Computed values

ScCr2AlO6 in #146
functional: DFT (PBEsol)
theoretical Eg: 1.48 eV

LiVPtZn in #216
functional: DFT (PBEsol)
K0: 158 GPa

Pb4MgSe3Te2 in #166
functional: r2SCAN meta-GGA
CBM effective mass: 0.23 mₑ

D019 WCo3 in P63/mmc, +0.8% biaxial strain in the (10-10) plane
functional: HSE06 hybrid DFT
net spin moment: 0.64 μB per atom

Ti4Cu3 in I4/mmm, on the lattice of Ti4Ag3
functional: WC
density of states N(E) averaged over approximately EF ± 0.2 eV: 0.814 states/eV per atom

Cu2CdGeS3Te in #8
functional: r²SCAN0
theoretical Eg^dir: 2.150 eV

Ti6CoS2 in P-62m
functional: DFT-LDA
remark: doubtful: it includes the strain energy of another functional's geometry
ΔHf: -0.96 eV/atom

MnCo3Fe2Ni2 in P-4m2
functional: DFT (PBEsol)
remark: not the ground state
elastic modulus C44: 173.5 GPa
Voigt-Reuss-Hill Poisson ratio ν_VRH: 0.314
polycrystalline longitudinal sound velocity: 7.002 km/s
aggregate shear-wave velocity VS: 3.647 km/s
elastic-constant Debye temperature TD: 555.5 K